First-principles data

Task: estimate the LDA+U+SOC result for CsLiMnTe2 (space group I-4m2) (+1.6% biaxial strain in the (001) plane) (remark: not the ground state).
Answer: net magnetic moment 1.00 μB/atom

Q: What does r²SCAN give for Cu$_2$SiO$_4$ (space group I$\bar{4}$2d) (+0.8% (001) biaxial strain)?
A: The net magnetic moment is 0.29 μB/atom.